Q: What does DFT-r2SCAN give for orthorhombic V$_{2}$NiRh$_{3}$ [Cmmm]?
A: The L* is 87, the colour parameter a* is 1, the colour coordinate b* is 0.00 and the chroma C* is 1.

Q: What does DFT-r2SCAN give for orthorhombic La$_{2}$In$_{3}$Ge$_{3}$ [Pmmm]?
A: The L* is 87, the colour parameter a* is -1, the colour coordinate b* is 4 and the chroma C* is 5.

Task: estimate the DFT-r2SCAN result for L12 Pt$_{3}$Ga.
Answer: L* 84, colour parameter a* 0.00, colour coordinate b* -2 and chroma C* 2

Task: estimate the DFT-r2SCAN result for orthorhombic YIrZn$_{2}$ [Pnma].
Answer: L* 75, colour parameter a* 0.00, colour coordinate b* -2 and chroma C* 2